First-principles data

[HSE06 on r²SCAN geometries] amorphous In-Ga-Zn oxide (In:Ga:Zn = 2:3:1), H atom (of a hydroxyl; nearest O at 0.982 and 1.80 Å; its O has Ga at 1.91 Å (which has 4 O), In at 2.25 Å (5 O), Zn at 2.45 Å (5 O)) at interstitial H (charge +1; as a hydroxyl; nearest metals Ga at 2.5 Å, In at 2.7 Å, In at 2.9 Å, Zn at 3.1 Å and Ga at 3.1 Å) (remark: such values missed their lab check, which had only other elements; a learned potential made the glass): quadrupolar coupling C_Q(²H) = 0.238 MHz, η (EFG) = 0.07
[r2SCAN meta-GGA] amorphous mixed oxide of indium, gallium and zinc in the atomic proportions 2:1:3, H atom (of a hydroxyl; nearest O at 0.971 and 2.03 Å; its O has Zn at 2.01 Å (which has 5 O), Zn at 2.01 Å (4 O), Zn at 2.02 Å (4 O)) at interstitial H (charge +1; as a hydroxyl; nearest metals Zn at 2.2 Å, Zn at 2.4 Å, Zn at 2.4 Å, Zn at 2.5 Å and Zn at 3.2 Å) (remark: such values missed their lab check, which had only other elements; a learned potential made the glass; includes a lasting rearrangement of the glass): quadrupolar coupling C_Q(²H) = 0.280 MHz, η (EFG) = 0.02
[LAK on r²SCAN geometries] amorphous mixed oxide of indium, gallium and zinc in the atomic proportions 5:1:3, H atom (of a hydroxyl; nearest O at 0.990 and 1.67 Å; its O has Ga at 1.87 Å (which has 4 O), In at 2.18 Å (5 O)) at interstitial H (charge +1; as a hydroxyl; nearest metals In at 2.5 Å, Ga at 2.5 Å, Zn at 2.9 Å, In at 2.9 Å and In at 3.1 Å) (remark: such values missed their lab check, which had only other elements; a learned potential made the glass; includes a lasting rearrangement of the glass): quadrupolar coupling C_Q(²H) = 0.218 MHz, η (EFG) = 0.04
[r2SCAN meta-GGA] amorphous In-Ga-O with In:Ga = 2:1, H atom (neighbours In at 1.85 Å (which has 5 O), In at 1.92 Å (5 O); nearest O at 2.82 and 2.83 Å) at an O vacancy holding one H (charge -1; as H on metal; the missing O was bonded to 2 In and 1 Ga; nearest metals In at 1.9 Å, In at 2.0 Å, Ga at 2.8 Å, In at 3.4 Å and In at 3.4 Å) (remark: such values missed their lab check, which had only other elements; a learned potential made the glass; it may ionize in a larger cell; metals trap two of the electrons, and in HSE06 such forms are almost never as stable as charge +1; includes a lasting rearrangement of the glass): quadrupolar coupling C_Q(²H) = 0.067 MHz, η (EFG) = 0.12
[r2SCAN meta-GGA] amorphous In-Ga-Zn oxide (In:Ga:Zn = 1:2:1), H atom (neighbours Ga at 1.55 Å (which has 3 O); nearest O at 2.74 and 2.81 Å) at an O vacancy holding one H (charge +1; as H on metal; the missing O was bonded to 1 In and 2 Ga; nearest metals Ga at 1.8 Å, Ga at 2.2 Å, In at 3.3 Å, In at 3.4 Å and Ga at 3.5 Å) (remark: such values missed their lab check, which had only other elements; a learned potential made the glass): quadrupolar coupling C_Q(²H) = 0.085 MHz, η (EFG) = 0.04
[HSE06 on r²SCAN geometries] amorphous In-Ga-Zn oxide (In:Ga:Zn = 1:1:2), H atom (of a hydroxyl; nearest O at 1.015 and 1.60 Å; its O has Ga at 1.85 Å (which has 4 O), Zn at 2.20 Å (4 O), In at 2.22 Å (5 O)) at interstitial H (charge +1; as a hydroxyl; nearest metals Ga at 2.5 Å, In at 2.7 Å, Zn at 2.7 Å, Zn at 2.7 Å and Zn at 2.9 Å) (remark: such values missed their lab check, which had only other elements; a learned potential made the glass): quadrupolar coupling C_Q(²H) = 0.161 MHz, η (EFG) = 0.05
[LAK on r²SCAN geometries] amorphous Ga-Zn-O with Ga:Zn = 1:5, H atom (neighbours Ga at 1.64 Å (which has 3 O), Zn at 1.73 Å (3 O); nearest O at 2.53 and 2.78 Å) at an O vacancy holding two H (charge +2; as one H on metal and a hydroxyl; the missing O was bonded to 1 Ga and 3 Zn; nearest metals Ga at 1.7 Å, Zn at 2.1 Å, Zn at 2.1 Å, Zn at 2.3 Å and Zn at 3.4 Å) (remark: such values missed their lab check, which had only other elements; a learned potential made the glass): quadrupolar coupling C_Q(²H) = 0.067 MHz, η (EFG) = 0.47
[LAK on r²SCAN geometries] amorphous In-Zn-O with In:Zn = 5:1, H atom (of a hydroxyl; nearest O at 0.994 and 1.79 Å; its O has Zn at 2.07 Å (which has 4 O), In at 2.14 Å (5 O)) at interstitial H (charge -1; as a hydroxyl; nearest metals Zn at 2.5 Å, In at 2.6 Å, In at 2.9 Å, In at 2.9 Å and In at 3.0 Å) (remark: such values missed their lab check, which had only other elements; a learned potential made the glass; it may ionize in a larger cell; metals trap two of the electrons, and in HSE06 such forms are almost never as stable as charge +1): quadrupolar coupling C_Q(²H) = 0.209 MHz, η (EFG) = 0.09
[r2SCAN meta-GGA] amorphous Ga-Zn-O with Ga:Zn = 2:1, H atom (neighbours Ga at 1.55 Å (which has 3 O); nearest O at 2.37 and 2.57 Å) at interstitial H (charge -1; as H on metal; nearest metals Ga at 1.5 Å, Ga at 2.5 Å, Ga at 2.8 Å, Ga at 3.0 Å and Ga at 3.1 Å) (remark: such values missed their lab check, which had only other elements; a learned potential made the glass; usually not the lowest form at this charge): quadrupolar coupling C_Q(²H) = 0.081 MHz, η (EFG) = 0.04
[LAK on r²SCAN geometries] amorphous In-Ga-Zn oxide (In:Ga:Zn = 1:3:2), H atom (neighbours Ga at 1.56 Å (which has 3 O), Zn at 1.96 Å (4 O), Zn at 2.07 Å (5 O); nearest O at 2.53 and 2.56 Å) at an O vacancy holding two H (charge +2; as one H on metal and a hydroxyl; the missing O was bonded to 2 Ga and 2 Zn; nearest metals Zn at 1.5 Å, Ga at 1.9 Å, Zn at 2.2 Å, Ga at 2.3 Å and Ga at 3.3 Å) (remark: such values missed their lab check, which had only other elements; a learned potential made the glass): quadrupolar coupling C_Q(²H) = 0.084 MHz, η (EFG) = 0.29
[LAK on r²SCAN geometries] amorphous mixed oxide of indium, gallium and zinc in the atomic proportions 4:1:1, H atom (of a hydroxyl; nearest O at 0.973 and 2.21 Å; its O has Zn at 2.06 Å (which has 4 O), Zn at 2.15 Å (4 O), In at 2.25 Å (6 O)) at interstitial H (charge +1; as a hydroxyl; nearest metals Zn at 2.4 Å, Zn at 2.5 Å, In at 2.6 Å, Ga at 2.6 Å and Ga at 2.8 Å) (remark: such values missed their lab check, which had only other elements; a learned potential made the glass): quadrupolar coupling C_Q(²H) = 0.279 MHz, η (EFG) = 0.02
[HSE06 on r²SCAN geometries] amorphous In-Ga-Zn oxide (In:Ga:Zn = 2:1:1), H atom (of a hydroxyl; nearest O at 0.973 and 1.95 Å; its O has Zn at 2.02 Å (which has 4 O), In at 2.11 Å (6 O)) at interstitial H (charge -1; as a hydroxyl; nearest metals Zn at 2.6 Å, Ga at 2.7 Å, In at 2.7 Å, In at 2.7 Å and Zn at 3.1 Å) (remark: such values missed their lab check, which had only other elements; a learned potential made the glass; it may ionize in a larger cell; metals trap two of the electrons, and in HSE06 such forms are almost never as stable as charge +1): quadrupolar coupling C_Q(²H) = 0.267 MHz, η (EFG) = 0.05
[r2SCAN meta-GGA] amorphous mixed oxide of indium, gallium and zinc in the atomic proportions 1:1:4, H atom (neighbours Zn at 1.60 Å (which has 2 O), Zn at 1.71 Å (4 O); nearest O at 2.57 and 2.73 Å) at an O vacancy with one H 3.0 Å away (charge -1; as H on metal; the missing O was bonded to 1 In and 2 Zn; the metals nearest to the vacant site are In at 1.5 Å, Zn at 1.7 Å, Zn at 2.6 Å, Ga at 3.1 Å and Zn at 3.1 Å) (remark: such values missed their lab check, which had only other elements; a learned potential made the glass; metals trap two of the electrons, and in HSE06 such forms are almost never as stable as charge +1): quadrupolar coupling C_Q(²H) = 0.075 MHz, η (EFG) = 0.30
[r2SCAN meta-GGA] low-density a-InGaZnO₄ (ρ = 5.53 g/cm³), H atom (of a hydroxyl; nearest O at 1.002 and 1.64 Å; its O has Ga at 1.95 Å (which has 4 O), Zn at 1.98 Å (4 O)) at interstitial H (charge +1; as a hydroxyl; nearest metals Ga at 2.3 Å, Zn at 2.3 Å, Zn at 2.7 Å, Ga at 2.8 Å and In at 3.0 Å) (remark: such values missed their lab check, which had only other elements; a learned potential made the glass): quadrupolar coupling C_Q(²H) = 0.189 MHz, η (EFG) = 0.17
[HSE06 on r²SCAN geometries] amorphous mixed oxide of indium, gallium and zinc in the atomic proportions 1:4:1, H atom (neighbours Ga at 1.77 Å (which has 5 O), In at 1.87 Å (5 O), Ga at 2.16 Å (4 O); nearest O at 2.33 and 2.46 Å) at interstitial H (charge -1; as H on metal; nearest metals Ga at 1.8 Å, In at 1.9 Å, Ga at 2.2 Å, Ga at 3.2 Å and Ga at 3.3 Å) (remark: such values missed their lab check, which had only other elements; a learned potential made the glass; usually not the lowest form at this charge; includes a lasting rearrangement of the glass): quadrupolar coupling C_Q(²H) = 0.067 MHz, η (EFG) = 0.41
[r2SCAN meta-GGA] amorphous mixed oxide of indium, gallium and zinc in the atomic proportions 5:1:6, H atom (neighbours In at 1.77 Å (which has 5 O), In at 1.90 Å (5 O); nearest O at 2.20 and 2.55 Å) at interstitial H (charge -1; as H on metal; nearest metals In at 1.8 Å, In at 1.9 Å, In at 2.8 Å, Ga at 3.1 Å and In at 3.5 Å) (remark: such values missed their lab check, which had only other elements; a learned potential made the glass; usually not the lowest form at this charge; includes a lasting rearrangement of the glass): quadrupolar coupling C_Q(²H) = 0.066 MHz, η (EFG) = 0.30